Simulation summary

r2SCAN+rVV10 predicts that the reaction SnCl2(g) + H* → SnHCl2* (insertion in a surface bond) at a surface Si atom on H/Si(111) (simulation box cross-sectional area: 1.15 nm2) has a change in outward electric dipole moment per cell on forming the activated complex from the unreacted surface of -0.54 e Å, a Hirshfeld (stockholder) charge of the reacting Si atom in the transition structure of 0.06 e, a Hirshfeld (stockholder) charge of the reacting H atom in the transition structure of -0.10 e, a Hirshfeld (stockholder) charge of the reacting Sn atom in the transition structure of 0.33 e and a change in the cell's outward dipole with the products adsorbed, from the surface before the step of -0.41 e Å.